DFT results

a-GeS₂, one CO molecule, TS geometry at one supercell's bottleneck, centred 2.21 Å from the nearest atom of the empty host, with a closest C–S contact of 2.79 Å by r²SCAN+rVV10 (remark: a learned potential made the glass) → highest harmonic frequency of the guest (host atoms fixed) 2140 cm^-1, 2nd highest harmonic frequency of the guest (host atoms fixed) 210 cm^-1, 3rd highest harmonic eigenfrequency of the guest with the glass immobilised 210 cm^-1, harmonic wavenumber ν̃ of the 4th highest guest mode in a rigid glass matrix 150 cm^-1, harmonic wavenumber ν̃ of the 5th highest guest mode in a rigid glass matrix 100 cm^-1
tetragonal (P42/nmc) Hf0.5Zr0.5O2 with Ba on 3.12% of the cation sites and compensating vacancies on 1.56% of the O sites, clamped to the polar phase's (001) plane at +1% biaxial strain, in its own lowest orientation, one quasi-random Zr16Hf15BaO63 cell by r²SCAN+rVV10 (remark: this method missed its lab check; the tetragonal cell is distorted, and is tetragonal only on average) → relative energy (polar Pca2_1 film = 0) 62.1 meV per formula unit
hydroxyl-covered wurtzite-type ZnO(0001) bearing 5.6 bridge-bonded OH groups per square nanometer, surface Zn atom (bonded to 4 O; 1.2 Å below the adsorbate-free surface's top heavy atom; one of 2 alike) beside the adsorbed product of the step O-H* + In(acac)3 → O-In(acac)2* + Hacac, at a coverage of 0.92/nm² by HSE06 ΔSCF on r²SCAN+rVV10 geometries (remark: its lab check passed, but had no case like this; the slab has an unscreened polarization field; the slab's own field lowers the top's lines by roughly 0.2 eV against the substrate's; the product may have lower forms) → Zn 2p3/2 core-level shift with respect to the substrate line 0.38 eV
pristine W(110), ordered monolayer of the phosphonic acid C11H26NO3P (R-PO(OH)2 → RPO3H* + ½ H2, R = 11-aminoundecyl), coverage 4.04 molecules nm⁻², 2 per surface cell by rev-vdW-DF2 → number of gauche dihedrals in the tail chains 0 per cell, mean count of surface attachment bonds 3 per molecule, average adsorbate–substrate bond length d(O–W) 2.28 Å
HfN [Fm-3m, No. 225], free-standing 1.75 nm thick (110) film, thickness of 11 atomic planes by PBEsol on rescaled r²SCAN geometries (remark: not checked against measurements) → E − E_bulk per atom at 0 K 0.247 eV atom⁻¹, excess energy per unit nominal surface area at 0 K 3.05 J/m^2
solid Al2(C5H10N)2H4 (C5H10N has SMILES C1CC[N-]CC1), molecular crystal, space group P21/c, 2 formula units per primitive cell by r²SCAN-D4//rev-vdW-DF2 (remark: the same calculation in rev-vdW-DF2 missed its lab check on differences between like compounds; melting and decomposition are ignored; this method overstates metal-organics' vapor pressures, on average over tenfold) → common logarithm of the equilibrium vapor pressure in Pa at 25 °C 0.1
hydroxylated α-Al₂O₃(0001) (15.3 bridging OH nm⁻²), reaction O-H* + SiMeCl3 → O-SiMeCl2* + HCl (first ligand exchange), computational cell spanning 1.37 nm^2 by transition-state theory on HSE06-D3(BJ)//r²SCAN+rVV10 (remark: r2SCAN+rVV10 missed its lab check on barriers) → log10 reaction rate (s⁻¹ per free site, from the gas, 1 Torr, 100 °C) -5.1, log10 reaction rate (s⁻¹ per free site, from the gas, 1 Torr, 200 °C) -3.9, log10 reaction rate (s⁻¹ per free site, from the gas, 1 Torr, 300 °C) -3.1, log10 reaction rate (s⁻¹ per free site, from the gas, 1 Torr, 400 °C) -2.5, base-10 logarithm of the forward reaction rate constant (s⁻¹) from the adsorbed complex at 100 °C -1.2, base-10 logarithm of the forward reaction rate constant (s⁻¹) from the adsorbed complex at 200 °C 1.7
PH₂* dissociation to PH* + H* on the CoSi₂(110) surface exposing both Co and Si by harmonic transition-state theory on optB88-vdW//rev-vdW-DF2 (remark: the same calculation in rev-vdW-DF2 missed its lab check on barriers) → log10 of the rate constant of the forward reaction in s⁻¹ at 200 °C 9.9, log10 of the rate constant of the forward reaction in s⁻¹ at 300 °C 10.5, log10 of the rate constant of the forward reaction in s⁻¹ at 400 °C 11.0, log10 of the reverse reaction rate per site in s⁻¹ at unit coverages and 300 °C 10.3
the reaction AlCpI2* → AlI2* + (Cp)* on Al/Ir-terminated IrAl(110) by rev-vdW-DF2 (remark: this method missed its lab check; an adsorbate's ring lies on the surface, and has nearly left its metal; further bonds break past the saddle) → activation barrier relative to the adsorbed reactant 0.71 eV
amorphous Ga-Zn oxide (Ga:Zn = 5:1), Ga atom (bonded to 4 O; 2.48 Å from the defect) at interstitial H (charge +1; as a hydroxyl; nearest metals Ga at 2.4 Å, Ga at 2.5 Å, Ga at 2.7 Å, Ga at 3.1 Å and Ga at 3.4 Å) by HSE06 on r²SCAN geometries (remark: such values missed their lab check; a learned potential made the glass; includes a lasting rearrangement of the glass) → ⁷¹Ga quadrupolar coupling constant C_Q 13.0 MHz
reactant complex (RC) for the ligand-exchange reaction MoH₂Cl₂ + SiH₄ → MoH₃Cl + SiH₃Cl in the gas phase, S = 1 by PW6B95-D3(BJ)//ωB97X-D3(BJ) (remark: not checked against measurements) → ΔH_298 with respect to the isolated reactants -31.0 kJ mol⁻¹
AlN(0001) with a full mixed monolayer on the first-layer Al atoms (75% OH, 25% H₂O), band of the Al-O stretch of OH bonded to Al (mixed with the motion of the slab's own bonds; the lower in wavenumber of 2 such; 8 modes per cell), slab model with a cell area of 1.0 nm² by r²SCAN+rVV10 (remark: the slab has an unscreened polarization field; noisy force constants) → lower end of the band's harmonic frequency range 692 cm^-1, harmonic frequency ω of the band's highest-frequency mode 739 cm^-1
Al7BN8 [Cm], Ba on B's site, an ordered alloy by r²SCAN with HSE06 band edges + a polaron self-interaction correction (remark: not converged with the cell's size; this method missed its lab check on levels) → ZPL energy for electron capture by the 0 charge state 3.88 eV, reorganization energy for electron capture by the q = 0 defect 0.78 eV, mean phonon energy ħω for electron capture at q = 0 77 meV, lower-bound estimate of the Huang–Rhys parameter S for electron trapping in charge state 0 10.2, classical electron capture barrier ΔE_b (initial charge 0) 3.05 eV, emission FWHM at 300 K for electron capture in charge state 0 0.61 eV
a regular Si-Si bond with added O near the interface of SiO2 on Si0.75Ge0.25(001) strained to Si, 1.6 Å into the Si0.75Ge0.25 from interface 1 by HSE (remark: one site in one model; shallow levels aren't counted) → defect charge q stable over the whole Si₀.₇₅Ge₀.₂₅ bandgap 0.00 e
bixbyite In₂O₃, defect pair of W substituting for In and an O self-interstitial, ground-state structure at each charge state q by HSE (remark: not checked against measurements) → P_min (q = +1, E_F at VBM), lowest principal value of the elastic dipole tensor P_ij (P > 0 for expansion) -2.5 eV, elastic dipole tensor, middle principal component, q = +1, E_F at VBM, positive if the defect expands the lattice 2.9 eV, highest elastic dipole principal value for the defect with charge +1, Fermi level at the top of the valence band (expansion positive) 4.5 eV
ferroelectric orthorhombic HfO₂, defect pair of La substituting for Hf and Ta substituting for Hf, ground-state structure at each charge state q by DD-r²SCAN (remark: not checked against measurements) → relaxation volume for q = -3, E_F at the VBM 18.1 Å3, V_rel (q = -3, E_F = CBM) 12.7 Å3